Simulation summary

- 3C-SiC NV⁻ colour centre at isotopic concentrations of 3.7% ²⁹Si and 1.1% ¹³C: r2SCAN broken-symmetry total energies zero-spin state above the triplet 0.20 eV
- NV⁻ in diamond with cap Si+Si+Si: r2SCAN energies of spin-polarised determinants zero-spin state above the triplet 0.25 eV